First-principles data

According to r2SCAN meta-GGA, Rh4GeB (Pnma) has an average volume per atom of 12.6 A^3/atom.